## YAgS2 in P-421m
PET-OMat-S (machine-learned potential) results
mean atomic volume: 22.0 A^3/atom

## hafnium zirconium niobium nitride HfZr₅NbN₇ in No. 160, neutral hafnium antisite on the zirconium site (Hf_Zr) (site 1 of 5), cell size N_atoms = 42
r²SCAN results
electronic density of states near the Fermi level (within about 0.4 eV): 0.323 states/eV per atom

## yttrium aluminum oxide Y₄Al₂O, (100) surface slab, slab thickness of about 11 Å, surface indexed in the ordered cell
PBEsol results
work function Φ: 3.06 eV

## Sc4TiN4 in I4/m
PET-OMat-S (machine-learned potential) results
single-crystal elastic constant C44: 109.5 GPa
isotropic Poisson ratio (VRH): 0.215
speed of sound (longitudinal, polycrystalline): 8.684 km/s
speed of sound (shear waves, polycrystal): 5.234 km/s
Debye temperature ΘD from the average sound velocity: 743.1 K